Simulation summary

formula & system & method & remark & energy change of the overall reaction per etched atom [eV] \\
\hline
β-ZrF4(100) & reaction Zr* + 4 F* + iPrOH(g) → Zr vacancy + ZrF3(OiPr)(g) + HF(g) at a top Zr atom (originally bonded to 6 F), 1.54 nm² cell & r²SCAN+rVV10 & this method missed its lab check on which materials etch & 3.80 \\